Simulation summary

PET-OMat-S (machine-learned potential) run on La2Y4LiAg5 in I4/mmm finished: E_f = -0.3 eV per atom
HSE06 hybrid DFT run on Mg4SeSTe2 in I-4 finished: E_f = -1.2 eV per atom